Simulation summary

Within DFT-r2SCAN, carlfriesite (CaTe3O8) is found to have a highest phonon frequency of 762 cm-1, a highest longitudinal phonon frequency at gamma of 762 cm-1, a mean phonon frequency of 360 cm-1, a Debye temperature of the mean phonon frequency of 690 K, a widest phonon gap of 0 cm-1 and a zero point energy of 66.9 meV/atom.